formula	space group	functional	bulk modulus [GPa]
CaMg2Al6C6	P-31m	PBEsol	134
GeINaO6	P312, No. 149	PBEsol	64
SSc4Se3Te2	R3m, No. 160	rVV10	36
half-Heusler NbIrGe	F-43m	PET-MAD-S 1.6 (machine-learned potential)	167
Au2MgTa	Pmmm, No. 47	r2SCAN	136
BiO2S4Y3	Cm, No. 8	SevenNet-0 (machine-learned potential)	85
In6NP5	Pmm2, No. 25	PET-OMat-S (machine-learned potential)	63
La2PSe	P4/mmm, No. 123	PET-OMat-S (machine-learned potential)	71